DFT results

We ran DFT (PBE) on AgCrZrTe4 in P2/m, No. 10 and found that its maximum local spin moment is 2.837 μB. We ran DFT (PBEsol) on GeSi4 in R3m (remark: without LO-TO splitting) and found that its top zone-centre optical mode is 495 1/cm.